* tetragonal Cu2Au3 (I4/mmm, #139), (107) face: r2SCAN surface energy 1.07 J/m²; vs lab value: Cu0.4Au0.6 (alloy): mean surface energy 0.91 J/m² (1123 K)
* tetragonal Bi2O2Se (I4/mmm, #139), (103) face: r2SCAN surface energy 0.47 J/m²
* Y3Au4Al7 (Immm), (010) surface: r2SCAN surface energy 1.35 J/m²
* tetragonal Y4HfN5 (I4/m, #87), (001) face: r2SCAN surface energy 1.18 J/m²
* cubic perovskite RbPaO3, (110) face: r2SCAN surface energy 1.04 J/m²
* 2H-BaNiO3 (P63/mmc, #194), (30-31) face, spin polarisation off: r2SCAN (remark: may be polar) surface energy 1.11 J/m²
* monoclinic Cs3Bi7Se12 (Cm, #8), (20-1) face: r2SCAN surface energy 0.20 J/m²
* tetragonal WMo8 (I4/mmm, #139), (301) face: r2SCAN surface energy 3.07 J/m²
* orthorhombic Sc4TeS2 (Cmcm, #63), (130) face: r2SCAN surface energy 0.70 J/m²
* MgSiO3 (Pbca), (011) surface: r2SCAN surface energy 1.36 J/m²
* Cu2HgSiTe2Se2 (Fmm2), (100) surface: r2SCAN+rVV10 surface energy 0.58 J/m²
* hexagonal WOs3 (P63/mmc, #194), (0001) face: r2SCAN surface energy 2.90 J/m²
* tetragonal Hf2Si (I4/mcm, #140), (321) face: r2SCAN surface energy 2.47 J/m²
* triclinic Cu7V6O19 (P-1, #2), (001) face: r2SCAN+U+rVV10 surface energy 0.77 J/m²
* monoclinic Na2Pb2S3 (C2/m, #12), (11-1) face: r2SCAN+rVV10 surface energy 0.38 J/m²
* cubic Pd5Se8 (F-43m, #216), (311) face: r2SCAN surface energy 0.47 J/m²
* triclinic AuPS4 (P-1, #2), (01-1) face: r2SCAN+rVV10 surface energy 0.12 J/m²
* orthorhombic Sr3Rh2Sn7 (Cmmm, #65), (101) face: r2SCAN surface energy 0.73 J/m²
* Ga7BSe20 (Cm), (100) surface: r2SCAN+rVV10 (remark: perhaps lowered by a distortion) surface energy 0.19 J/m²
* tetragonal Mg2SnSiAs4 (I-4, #82), (100) face: r2SCAN+rVV10 surface energy 0.97 J/m²
* tetragonal CaMnFeGe2 (I-4m2, #119), (103) face: r2SCAN surface energy 0.99 J/m²
* cubic TaNb6Sb (Pm-3, #200), (211) face: r2SCAN surface energy 2.38 J/m²
* Ca2GaSbO6 (P21/c), (111) surface: r2SCAN surface energy 1.49 J/m²
* CuGeAsTe (R3m), (0001) surface: r2SCAN surface energy 0.45 J/m²
* rhombohedral Nb6Cr7 (R-3m, #166), (0001) face, spin polarisation off: PBEsol surface energy 2.75 J/m²
* cubic TiVRe2 (Fm-3m, #225), (111) face: r2SCAN surface energy 3.53 J/m²
* monoclinic Cs3BP2 (C2/c, #15), (110) face: r2SCAN surface energy 0.20 J/m²
* TlAsO2 (Pbcm), (110) surface: r2SCAN (remark: perhaps lowered by a distortion) surface energy 0.18 J/m²
* monoclinic TaV2W2Si10 (C2, #5), (201) face: r2SCAN surface energy 2.23 J/m²
* Ti5In2 (P21/m), (001) surface: r2SCAN surface energy 1.43 J/m²
* cubic V3Al2C (P4132, #213), (221) face: r2SCAN surface energy 2.52 J/m²
* cubic Na3Ir4Ge4 (I-43m, #217), (100) face: PBEsol surface energy 1.20 J/m²